DFT results

With r²SCAN, we obtain for AlBP2 in #160 (at a pressure of 4.5 GPa) a volume strain ε_V of -3.762 %.